Calculated properties

At the DFT-r2SCAN level, Cd6SSeTe4 [Cm] shows a formation energy of -0.53 eV per atom.
Experiment gives InSe (phase not stated) a formation enthalpy of -28 kcal/mol (298 K). According to PET-MAD-S 1.6+D3(BJ) (machine-learned potential), ε-InSe has a formation energy of -0.67 eV per atom.
According to BEEF-vdW, the titanium nickel silicide TiNiSi3 [Cmmm, #65] has a formation energy of -0.37 eV per atom.
According to DFT (LDA), intermetallic AgCu2Sn4 [C2/m, #12] (remark: doubtful: it includes the strain energy of another functional's geometry) has a formation energy of 0.01 eV per atom.
At the RPA@r2SCAN level, the sodium lithium chromium oxide NaLiCrO4 [I-4, #82] shows a formation energy of -1.98 eV per atom.
At the DFT-PBEsol level, intermetallic La2Cu3AlSn4 [P-4m2, #115] shows a formation energy of -0.48 eV per atom.
At the rev-vdW-DF2 level, the bismuth chloride BiCl5 [P63/mmc, #194] shows a formation energy of -0.59 eV per atom.
According to r2SCAN+SOC, Zn6SnSiNF [F-43m] has a formation energy of 0.16 eV per atom.
According to optB88-vdW, the zirconium antimonide Zr5Sb4 [P63/mcm, #193] (remark: doubtful: it includes the strain energy of another functional's geometry) has a formation energy of -0.62 eV per atom.
At the DFT-PBEsol level, intermetallic ZrIr2Co [P4/mmm, #123] shows a formation energy of -0.54 eV per atom.
According to AM05, ordered Y2Hf1.5Ti1.5O9 [Cm, #8] (remark: doubtful: it includes the strain energy of another functional's geometry) has a formation energy of -3.28 eV per atom.
According to DFT (LDA), the lithium silver indium selenide LiAgIn2Se4 [I-4, #82] (remark: doubtful: it includes the strain energy of another functional's geometry) has a formation energy of -0.58 eV per atom.
At the DFT-r2SCAN level, TiCo3Pt5 [Imm2] shows a formation energy of -0.41 eV per atom.
According to DFT (LDA), C54H58Ge2 [P-1, #2] (remark: doubtful: it includes the strain energy of another functional's geometry) has a formation energy of -0.09 eV per atom.
At the PET-OMat-S (machine-learned potential) level, intermetallic BaSr2Ag4 [Immm, #71] shows a formation energy of -0.31 eV per atom.
At the DFT-PBEsol level, Ni6ZnGe [P-6m2] shows a formation energy of -0.23 eV per atom.
According to r2SCAN+rVV10, Si2H4O2SSe [Pc] has a formation energy of -0.50 eV per atom.
According to DFT-r2SCAN, Mn4Be3S6Se [R3m, #160] has a formation energy of -1.01 eV per atom.
At the r2SCAN+SOC level, intermetallic Zr3Ta3Ir2 [Pmm2, #25] (remark: doubtful: it includes the strain energy of another functional's geometry) shows a formation energy of -0.48 eV per atom.
According to r2SCAN+D3(BJ), Ta2SnTe3S3 [Cm, #8] has a formation energy of -0.65 eV per atom.
According to BEEF-vdW, SnHfSSe3 [Pm, #6] has a formation energy of -0.85 eV per atom.
According to RPA@r2SCAN, intermetallic PdNiSn2 [P4mm, #99] has a formation energy of -0.27 eV per atom.
According to DFT-r2SCAN, the strontium scandium iron oxide Sr2ScFe3O9 [P-3m1, #164] has a formation energy of -2.27 eV per atom.
According to PET-MAD-S 1.6 (machine-learned potential), Ga5N2PAs2 [Imm2, #44] has a formation energy of -0.31 eV per atom.
At the rev-vdW-DF2 level, LiH3NI [P21, #4] shows a formation energy of -0.77 eV per atom.
At the BLYP level, La2Cr2CSi2 [I4/mmm, #139] (remark: doubtful: it includes the strain energy of another functional's geometry) shows a formation energy of -0.32 eV per atom.
At the DFT (LDA) level, the yttrium nitride Y2N3 [P-3m1, #164] shows a formation energy of -0.77 eV per atom.
According to DFT-r2SCAN, Ca3Sb2P [P-62m, #189] has a formation energy of -1.13 eV per atom.
At the DFT-HSE06 level, the platinum tin molybdenum telluride PtSnMoTe6 [P3m1, #156] (remark: doubtful: it includes the strain energy of another functional's geometry) shows a formation energy of -0.16 eV per atom.
According to SevenNet-l3i5 (machine-learned potential), the hafnium titanium tungsten nitride HfTi2W2N5 [R3m, #160] (remark: doubtful: it relaxed to a cell whose proportions differ from the given one's by over 8%) has a formation energy of -1.03 eV per atom.
According to r2SCAN+SOC, intermetallic ZrSn [Cmcm, #63] (remark: doubtful: it includes the strain energy of another functional's geometry) has a formation energy of -0.51 eV per atom.
According to WC, Cu3AgCd2Si2Te8 [C2, #5] (remark: doubtful: it includes the strain energy of another functional's geometry) has a formation energy of -0.12 eV per atom.